Formula & Case & Functional & Remark & Result \\
\hline
gas-phase formation of Al(CH$_{3}$)$_{2}$Br and CH$_{4}$ from Al(CH$_{3}$)$_{3}$ and HBr by protonolysis & - & ωB97M-V//ωB97X-D3(BJ) & this method missed its lab check on activation energies & enthalpy of the singlet transition state relative to the separated reactants at 298 K -2.1 kJ/mol \\
gas-phase formation of GaH$_{2}$(CH$_{3}$) and CH$_{4}$ from GaH(CH$_{3}$)$_{2}$ and H$_{2}$ by protonolysis & - & PBE0-D3(BJ)//ωB97X-D3(BJ) & the same calculation in ωB97M-V missed its lab check on activation energies & enthalpy of the singlet transition state relative to the separated reactants at 298 K 117.3 kJ/mol \\
gas-phase ligand exchange Ti(CH3)2Cp2 + BH3 → TiH(CH3)Cp2 + BH2CH3 & - & PW6B95-D3(BJ)//ωB97X-D3(BJ) & not checked against measurements & enthalpy of the singlet transition state relative to the separated reactants at 298 K -13.0 kJ/mol \\
gas-phase protolysis MoH2(EtCp)2 + HI → MoH(EtCp)2I + H2 & - & PW6B95-D3(BJ)//ωB97X-D3(BJ) & the same calculation in ωB97M-V missed its lab check on activation energies & enthalpy of the singlet transition state relative to the separated reactants at 298 K 56.3 kJ/mol \\
gas-phase formation of Si(CH$_{3}$)$_{3}$(OCH$_{2}$CH$_{3}$) and H$_{2}$ from SiH(CH$_{3}$)$_{3}$ and CH$_{3}$CH$_{2}$OH by protonolysis & - & CCSD(T)//ωB97X-D3(BJ) & the same calculation in ωB97M-V missed its lab check on activation energies & enthalpy of the singlet transition state relative to the separated reactants at 298 K 143.6 kJ/mol \\
gas-phase formation of MoO$_{2}$(PH$_{2}$)Br and HBr from MoO$_{2}$Br$_{2}$ and PH$_{3}$ by protonolysis & - & PW6B95-D3(BJ)//ωB97X-D3(BJ) & the same calculation in ωB97M-V missed its lab check on activation energies & enthalpy of the singlet transition state relative to the separated reactants at 298 K 114.9 kJ/mol \\
gas-phase WOF$_{4}$ + CH$_{3}$CH(CH$_{3}$)OH ⟶ WO(CH$_{3}$CH(CH$_{3}$)O)F$_{3}$ + HF & - & ωB97M-V//ωB97X-D3(BJ) & this method missed its lab check on activation energies; the saddle lies below the separated products & enthalpy of the singlet transition state relative to the separated reactants at 298 K -10.7 kJ/mol \\
gas-phase reaction of Al(CH$_{3}$)$_{2}$Cl with CH$_{3}$C(O)OH to form Al(CH$_{3}$C(O)O)(CH$_{3}$)$_{2}$ by proton transfer and HCl elimination & - & CCSD(T)//ωB97X-D3(BJ) & the same calculation in ωB97M-V missed its lab check on activation energies & enthalpy of the singlet transition state relative to the separated reactants at 298 K -20.9 kJ/mol \\
the gas-phase protolysis Ru(CH3O)F4 + CH3OH → Ru(CH3O)2F3 + HF & - & PBE0-D3(BJ)//ωB97X-D3(BJ) & the same calculation in ωB97M-V missed its lab check on activation energies; the saddle lies below the separated products; spin-contaminated & enthalpy barrier at 298 K with respect to the free reactants on the doublet potential energy surface -22.1 kJ/mol \\
gas-phase VOCl$_{3}$ + (CH$_{3}$)$_{3}$CNH$_{2}$ ⟶ VO((CH$_{3}$)$_{3}$CNH)Cl$_{2}$ + HCl & - & ωB97M-V//ωB97X-D3(BJ) & this method missed its lab check on activation energies & enthalpy of the singlet transition state relative to the separated reactants at 298 K 44.8 kJ/mol \\
YCl$_{2}$ + CH$_{3}$Cl abstraction channel of the gas-phase YCl$_{3}$ + CH$_{3}$ reaction & - & CCSD(T)//ωB97X-D3(BJ) & the same calculation in ωB97M-V missed its lab check on activation energies; the saddle lies below the separated products; a large T1 diagnostic; its basis overbinds saddles with such heavy atoms, so the barrier is probably too low & enthalpy barrier at 298 K with respect to the free reactants on the doublet potential energy surface 143.1 kJ/mol \\
gas-phase formation of SiHCl(OH)$_{2}$ and HCl from SiHCl$_{2}$OH and H$_{2}$O by protonolysis & - & r2SCAN-D4//ωB97X-D3(BJ) & the same calculation in ωB97M-V missed its lab check on activation energies; part of the path wasn't followed, so the barrier may be higher & enthalpy of the singlet transition state relative to the separated reactants at 298 K 43.4 kJ/mol \\
gas-phase abstraction Cu(P(CH3)3)Cp + CH3 → Cu(P(CH2)(CH3)2)Cp + CH4 & - & r2SCAN-D4//ωB97X-D3(BJ) & the same calculation in ωB97M-V missed its lab check on activation energies & enthalpy barrier at 298 K with respect to the free reactants on the doublet potential energy surface 35.3 kJ/mol \\
gas-phase formation of SiCl(OH)$_{3}$ and HCl from SiCl$_{2}$(OH)$_{2}$ and H$_{2}$O by protonolysis & - & ωB97M-V//ωB97X-D3(BJ) & this method missed its lab check on activation energies; part of the path wasn't followed, so the barrier may be higher & enthalpy of the singlet transition state relative to the separated reactants at 298 K 45.2 kJ/mol \\
the gas-phase protolysis WCl6 + (CH3)3CNH2 → W((CH3)3CNH)Cl5 + HCl & - & r2SCAN-D4//ωB97X-D3(BJ) & the same calculation in ωB97M-V missed its lab check on activation energies & enthalpy of the singlet transition state relative to the separated reactants at 298 K 82.7 kJ/mol \\
gas-phase formation of PH$_{2}$SiHCl$_{2}$ and H$_{2}$ from SiH$_{2}$Cl$_{2}$ and PH$_{3}$ by protonolysis & - & PW6B95-D3(BJ)//ωB97X-D3(BJ) & the same calculation in ωB97M-V missed its lab check on activation energies & enthalpy of the singlet transition state relative to the separated reactants at 298 K 216.1 kJ/mol \\
vapor-phase oxidative addition (OA) step CoCl$_{2}$ + SiH$_{2}$Cl$_{2}$ → Co(SiH$_{2}$Cl)Cl$_{3}$ & - & r2SCAN-D4//ωB97X-D3(BJ) & the same calculation in ωB97M-V missed its lab check on activation energies & activation enthalpy at 298 K (from separated reactants, sextet path) 301.1 kJ/mol \\
the gas-phase protolysis SiBr4 + (CH3)3CNH2 → SiBr3NHC(CH3)3 + HBr & - & PBE0-D3(BJ)//ωB97X-D3(BJ) & the same calculation in ωB97M-V missed its lab check on activation energies & enthalpy of the singlet transition state relative to the separated reactants at 298 K 28.8 kJ/mol \\
bimolecular gas-phase exchange PtF$_{6}$ + TiCl$_{4}$ → PtClF$_{5}$ + TiCl$_{3}$F & - & PBE0-D3(BJ)//ωB97X-D3(BJ) & not checked against measurements; strong spin-orbit coupling is left out & activation enthalpy at 298 K relative to the separated reactants on the triplet surface -30.3 kJ/mol \\
gas-phase formation of Ta(CH$_{3}$)$_{3}$(PH$_{2}$)Cl and HCl from Ta(CH$_{3}$)$_{3}$Cl$_{2}$ and PH$_{3}$ by protonolysis & - & CCSD(T)//ωB97X-D3(BJ) & the same calculation in ωB97M-V missed its lab check on activation energies; the saddle lies below the separated products; its basis overbinds saddles with such heavy atoms, so the barrier is probably too low & enthalpy of the singlet transition state relative to the separated reactants at 298 K 139.4 kJ/mol \\
gas-phase reaction Ru(acac)2(CO) + SiH3NHSiH3 → RuH(N(SiH3)2)(acac)2(CO) & second reactant: a molecular model of an imide bridge; surface modeled: silicon nitride; acac: acetylacetonate & r2SCAN-D4//ωB97X-D3(BJ) & not checked against measurements & enthalpy of the singlet transition state relative to the separated reactants at 298 K 80.0 kJ/mol \\
gas-phase protolysis WH2Cp2 + (CH3)3CNH2 → WH((CH3)3CNH)Cp2 + H2 & - & PBE0-D3(BJ)//ωB97X-D3(BJ) & the same calculation in ωB97M-V missed its lab check on activation energies & enthalpy of the singlet transition state relative to the separated reactants at 298 K 262.3 kJ/mol \\
the gas-phase ligand exchange Ti(CH3)2CpCl + Al(CH3)3 → Ti(CH3)3Cp + Al(CH3)2Cl & - & PBE0-D3(BJ)//ωB97X-D3(BJ) & not checked against measurements; the saddle lies below the separated products & enthalpy of the singlet transition state relative to the separated reactants at 298 K -32.3 kJ/mol \\